Calculated properties

- aqueous cleavage of the Ti-N bond of Ti(OH)3-NHTi(OH)3 (a cluster model of the oxidised surface of a nitride of Ti) by two HF, 3 further explicit waters, etchant at 1 mol/L, its parts already together, a path on which the metal first binds the new group: PBE0-D3(BJ)/SMD//B3LYP-D4 (remark: this method missed its lab check; rough, as its top isn't a saddle; the metal has fewer neighbors than in many solids, so may react far more easily than its film; the metal may hold too few waters; ωB97M-V's barriers on metals are below measured ones; forms with a further bridge, which can be much lower, were left out) largest free energy barrier at 25 °C measured from the reactants or any preceding minimum 38.4 kJ/mol, log10 k (Eyring, per bond, k in s⁻¹, 25 °C, 1 M preassociated etchant) 6.1
- aqueous cleavage of the Si-Si bond of Si(OH)-Si under the dimer of a nine-atom cage cut from Si(100) and capped with H (a cluster model of silicon) by HF, 3 further explicit waters, etchant at 1 mol/L, associative path: r2SCAN-D4/SMD//B3LYP-D4 (remark: this method missed its lab check; in ωB97M-V/SMD it lies below a neighboring minimum, so is no barrier from that side) ΔG‡(TS1) relative to separated reactants (Si–F formation + 2 H transfers, 25 °C) 46.0 kJ/mol
- gaseous InH2(PH3), name: dihydrido(phosphine)indium: binary-encounter-Bethe (BEB) theory on Hartree-Fock orbitals with an ωB97M-V threshold (remark: not checked against measurements) total electron-impact ionization cross section at 50 eV 9.92 Å², total electron-impact ionization cross section at 70 eV 10.0 Å², total electron-impact ionization cross section at 100 eV 9.44 Å², total electron-impact ionization cross section at 200 eV 7.28 Å², total electron-impact ionization cross section at 500 eV 4.27 Å², total electron-impact ionization cross section at 1000 eV 2.60 Å²
- T-phase (P42/nmc) HfO$_{2}$ (101) film with 5 layers of metal ions and vacuum on both sides, indexed on a 3.6 × 3.6 × 5.2 Å cell, with 5 H2O taken up on each face per 45 Å² cell: r2SCAN+rVV10 (remark: not checked against measurements; it may have no barrier to the lower form; some molecules are loosely bound and turn easily; sensitive to the arrangement of H; only metastable) absolute vacuum-level difference between the two surfaces 0.00 eV, Δ(E$_{vac}$ − E$_{VBM}$) relative to the bare film (bulk VBM, mean of the two faces) -0.59 eV
- Si(100)-(2×1), with one H on each dimer atom, etch step (*Si)2SiF2 + H2O(g) → (*Si)SiF2(OH) + *SiH (H2O breaking the Si-Si back bond; once the site has reacted with 1 HF), 1.18 nm² cell: RPBE//r2SCAN+rVV10 (remark: not checked against measurements) adsorption energy before reaction (negative if bound) 0.17 eV, reaction energy ΔE$_{r}$ from the isolated reactants to the product -0.26 eV
- TiN(111), with a full layer of O in the places of the next N, and H on one O in three, O atom (in O2; bonded to O, and to Ti of the surface; one of 2 alike) of reacted O3 (split into O (on Ti) and O2 (on Ti)), coverage 1.08 per nm²: r2SCAN ΔSCF on r2SCAN+rVV10 geometries (remark: not checked against measurements; an idealized termination; other products may be lower) O 1s core-level shift vs. O-bonded O in gaseous O$_{3}$ (adsorbate-free surface work function added to the binding energy) -6.79 eV, initial-state term of ΔE$_{B}$(O 1s) relative to O bonded to O in gaseous O$_{3}$ (adsorbate-free work function φ added to the surface E$_{B}$) -2.99 eV, final-state term of the O 1s CLS (ref. O bound to O in gas-phase O$_{3}$, adsorbate-free surface WF added) -3.80 eV
- reaction cyclo[CCHCHCHCHCH]* → CHCHCHCHCHC* on Al-terminated γ-TiAl(110): rev-vdW-DF2 C–C distance at the transition state (breaking bond) 1.99 Å, transition-state imaginary-mode wavenumber with immobile slab atoms, sign dropped 386 cm⁻¹, total net Bader charge of the adsorbed species in the TS geometry -3.54 e, ZPVE correction to the forward barrier height -0.19 eV
- H-passivated Si$_{0.5}$Ge$_{0.5}$(001)-2×1, except at the reaction site, pseudomorphic to Si with −2.0% in-plane strain, reaction Ge2H6(g) → GeH3* + GeH3* (dissociative adsorption; GeH3 goes to the Si atom and GeH3 to the Ge atom) at the two atoms of one dimer (bare Si and bare Ge), 2.36 nm² cell: transition-state theory on rev-vdW-DF2//r2SCAN+rVV10 (remark: r2SCAN+rVV10 missed its lab check on barriers; a lower path may exist; one random arrangement of the alloy) log₁₀ of the first-order rate constant for reaction from the adsorbed state, in s⁻¹, at 800 °C 9.0, log₁₀ of the first-order rate constant for reaction from the adsorbed state, in s⁻¹, at 1000 °C 9.5
- TiO$_{2}$ with a rutile-type crystal structure, (001) film strained 50% of the way to the lattice of WO2, space group I-4, the ideal rutile cell's axes a ≤ b: DFT (LDA) (remark: not checked against measurements) lattice parameter along the a axis 4.706 Å, cell length b 4.706 Å, unit-cell dimension c 2.870 Å, volume per f.u. 31.77 Å³
- dissociation of adsorbed Ru(cyclo[CCHCHCHCH])(C$_{2}$H$_{5}$)(CO)$_{2}$ into Ru(C$_{2}$H$_{5}$)(CO)$_{2}$* and cyclo[CCHCHCHCH]* on Ru(0001): harmonic transition-state theory on optB88-vdW//rev-vdW-DF2 (remark: the same calculation in rev-vdW-DF2 missed its lab check on barriers; a ligand is bound by another atom than usual) log10 of the rate constant of the forward reaction in s⁻¹ at 200 °C 0.8, log10 of the rate constant of the forward reaction in s⁻¹ at 300 °C 2.9, log10 of the rate constant of the forward reaction in s⁻¹ at 400 °C 4.4
- isolated Ir adatom on Mo(110) under 3% biaxial compressive strain: r2SCAN+rVV10 (remark: this method missed its lab check on metal adatoms) adatom binding energy relative to the free atom (negative = bound) -7.377 eV
- aqueous Hf(OH)$_{3}$-OHf(OH)$_{3}$ + H$_{2}$O$_{2}$ reaction (Hf–O cleaved, etchant O–O bond preserved, HfO$_{2}$ cluster model), 3 further explicit waters, etchant at 1 mol/L, a path on which the metal first binds the new group: r2SCAN-D4/SMD//B3LYP-D4 (remark: this method missed its lab check; the change with temperature is unreliable; the metal has fewer neighbors than in many solids, so may react far more easily than its film; the metal may hold too few waters; ωB97M-V's barriers on metals are below measured ones; forms with a further bridge, which can be much lower, were left out) log10 of the reaction rate per bond in 1/s from the Eyring equation at 80 °C with 1 M etchant 5.6
- O-site N dopant in a-Ga$_{2}$O$_{3}$, at an O site originally bonded to Ga at 1.86 Å, Ga at 1.94 Å, Ga at 2.05 Å, Ga at 2.08 Å: HISS (remark: a learned potential made the glass; not checked against measurements, and a related check on crystals missed; one site in one model) ΔE for filling V_O with ½N$_{2}$ (q = 0 → -1, E$_{F}$ = E$_{CBM}$, negative if favorable) -1.21 eV, ΔE for filling V_O with ½N$_{2}$ (q = +2 → -1, E$_{F}$ = E$_{CBM}$, negative if favorable) -2.83 eV
- amorphous In-Zn oxide (In:Zn = 2:1): DD-PBE0 (remark: a learned potential made the glass) high-frequency dielectric constant 4.06
- a 6-atom Pd cluster on monolayer WSe2, lowest form found, unreacted with the surface: r2SCAN+rVV10 (remark: this method missed its lab check; this method wrongly makes the bulk metal magnetic) energy per atom above the bulk-metal reference 1.70 eV
- Σ15 (5-12)[11-2] symmetric tilt grain boundary in fluorite CoSi2: DFT (r2SCAN) (remark: not checked against measurements; a lower structure may exist) grain boundary formation energy 1.433 J m-2, excess volume per unit interface area 0.24 Å
- the reaction PH* → H* + P* on Si-terminated IrSi(011) (axes b < a < c): rev-vdW-DF2 (remark: this method missed its lab check) forward activation barrier from the adsorbed reactant 0.33 eV
- the reaction Ta(CH3CH(CH2)CH3)F4* → Ta(CH3C(CH2)CH3)F4* + H* on Al-terminated Al3Ta(110): rev-vdW-DF2 (remark: this method puts whole depositions too far uphill) reaction energy with each species adsorbed separately 0.48 eV
- Cl substituting for Ru at the Σ3 (112)[1-10] symmetric tilt grain boundary in CsCl-type RuAl, 1.15 solute atoms per nm²: RPBE (remark: not checked against measurements) segregation energy from the same sort of site in bulk RuAl (negative if bound) at the most stable site -0.83 eV
- C2/m β-Ga$_{2}$O$_{3}$ with 8.33% Si-for-Ga substitution (3.2×10²¹ dopants per cm³), periodic array of neutral dopants, site beside 4 O, at the undoped r2SCAN lattice, no spin-orbit coupling: HSE06 on r2SCAN geometries (remark: this method missed its lab check) Moss–Burstein shift from rigid-band filling of the pure host to the same electron concentration 1.958 eV, m*$_{e}$,opt of the undoped host in the RBA at matched carrier density 0.564 m0, bare plasma energy for the same number of electrons in the rigid bands of the undoped host 2.78 eV
- gas-phase oxidative addition of H$_{2}$O to Ru(CO)$_{4}$ to form RuH(OH)(CO)$_{4}$: ωB97M-V//ωB97X-D3(BJ) Eckart tunneling coefficient of the highest-lying transition state at 100 °C 4.5, Eckart tunneling coefficient of the highest-lying transition state at 200 °C 2.3, Eckart tunneling coefficient of the highest-lying transition state at 300 °C 1.8, Eckart tunneling coefficient of the highest-lying transition state at 400 °C 1.5
- gas-phase dissociative electron attachment e⁻ + SeCl(SMe) → Se(SMe) + Cl⁻: r2SCAN-D4//ωB97X-D3(BJ) (remark: not checked against measurements) thermodynamic energy threshold E$_{thr}$ at 0 K -1.20 eV
- amorphous In-Ga-Zn oxide (In:Ga:Zn = 2:1:1), O atom (bonded to 4 In at 2.15 to 2.27 Å), defect-free, quenched sample 3: LAK on r2SCAN geometries (remark: such values missed their lab check; a learned potential made the glass; the sign means little, as η is near 1) NQCC C_Q for ¹⁷O -1.70 MHz
- Ta$_{2}$LaLi$_{2}$O$_{7}$ (I4/mmm), r2SCAN structure: LAK + Boltzmann transport with a constant mean free path (remark: not checked against measurements) transverse orbital magnetoresistance ratio averaged over three axes for field times mean free path of 100 T nm 0.57 %, transverse orbital magnetoresistance ratio averaged over three axes for field times mean free path of 1000 T nm 27 %, longitudinal orbital MR ratio [ρ(B) − ρ(0)]/ρ(0) at Bℓ = 100 T nm, three-axis mean 0.63 %, longitudinal orbital MR ratio [ρ(B) − ρ(0)]/ρ(0) at Bℓ = 1000 T nm, three-axis mean 23 %
- gaseous Ti(OiPr)⁻, triplet, anion of: isopropoxotitanium: ωB97X-D3(BJ) Ti partial atomic charge (Hirshfeld) -0.55 e, isopropoxide ligand charge (Hirshfeld) -0.45 e, unpaired spin population on titanium from Hirshfeld analysis 1.96, Hirshfeld spin population of the OiPr group 0.04
- a-InGaO (In:Ga = 1:1), Ga atom (bonded to 5 O; 3.84 Å from the defect) at an O vacancy (charge +2; the missing O was bonded to 3 In and 1 Ga; nearest metals In at 2.2 Å, Ga at 2.3 Å, In at 2.5 Å, In at 2.6 Å and Ga at 3.8 Å): DFT (r2SCAN) (remark: not checked against measurements; a learned potential made the glass; without the cell's charged background, about 0.2 eV higher per unit of positive charge; with the core hole its sign may differ) Ga 1s BE shift (initial state only) vs. mean Ga BE of the defect-free film 0.28 eV, initial-state Ga 1s core-level binding energy shift relative to the same atom in the defect-free structure 0.25 eV
- gas-phase dissociation GeMe3(OSiH3) → GeMe2(OSiH3) + CH3: B2GP-PLYP-D3(BJ)//ωB97X-D3(BJ) (remark: not checked against measurements) D_0 3.40 eV
- step c-[CH$_{2}$CH$_{2}$CH$_{2}$CHCH](ad) → c-[CH$_{2}$CH$_{2}$CHCHCH](ad) + H(ad) on the Si-terminated (112) facet of tetragonal-phase MoSi$_{2}$: RPBE//rev-vdW-DF2 (remark: not checked against measurements; the surface itself rearranges) reaction energy with each species adsorbed separately 0.00 eV
- titanium disilicide (Fddd), F bound to the Ti vacancy, F next to 1 Si and 1 Ti: r2SCAN+rVV10 on rescaled r2SCAN geometries (remark: not checked against measurements) binding energy of interstitial fluorine to the vacancy excluding ZPE (positive for attraction) 1.83 eV, E$_{b}$(F–vacancy) for interstitial F (positive = bound, incl. r²SCAN ZPE) 1.83 eV
- gas-phase dissociative electron attachment e⁻ + VO(OMe) → V(OMe)⁻ + O: r2SCAN-D4//ωB97X-D3(BJ) (remark: not checked against measurements) thermodynamic energy threshold E$_{thr}$ at 0 K 5.96 eV
- sulfur–bismuth neutral-atom pair in isolation, lowest electronic state found, head-on collision, by centre-of-mass energy: scalar-relativistic LDA (remark: not checked against measurements) r$_{min}$(E = 300 eV) 0.860 Å, r$_{min}$(E = 1000 eV) 0.617 Å, r$_{min}$(E = 3000 eV) 0.4295 Å
- Ga vacancy near the interface of Al2O3 on GaN(0001), 1.6 Å into the GaN from interface 2, the N face, (000-1), of GaN against Al2O3, at a site bonded to 4 N: HISS (remark: one site in one model; not converged with the cell's size; the same calculation in HSE06 missed its lab check) ε(-2/-3) − E$_{VBM}$, GaN 3.13 eV